First-principles data

Formula; Space group; System; Functional; Remark; Result; observed
CaTeF6; C2/m; -; PET-MAD-S 1.6 (machine-learned potential); -; V/N 18.8 Å³/atom; -
RhAg3Cu4; I4/mmm; -; PBEsol; without LO-TO splitting; highest phonon wavenumber at q = 0 (without LO–TO splitting) 229 1/cm; -
MoCo; Pmma; -; LDA; -; V/N 12.2 Å³/atom; -
AgMnTe2; R3m; -; PBEsol; not the ground state; net magnetization 0.98 μB/atom; -
orthorhombic CrB; -; +1.5% shear strain between [001] and [010]; LDA; -; "D(E) averaged from about 0.2 eV below to about 0.2 eV above EF 0.645 states/eV per atom; average vF 3.505 10⁵ m/s; energy difference ΔE with respect to the unstrained lattice 1.390 meV atom⁻¹; shear stress component 3.721 GPa"; -
LiLa2TaO6; P21/c; -; PBEsol; -; bulk elastic modulus 103 GPa; -
MnAu4; C2/m; -; r2SCAN; not the ground state; net magnetization 0.00 μB/atom; MnAu4 (Ni4Mo type, I4/m): saturation moment per atom 0.83 μB (0 K, ordered state)
InTiTe2; P4/mmm; -; SevenNet-0 (machine-learned potential); -; "G_Hill 14.81 GPa; Young's modulus E in the Hill approximation 40.55 GPa; C11 68.63 GPa; C12 64.68 GPa; C13 20.34 GPa; C33 115.3 GPa"; -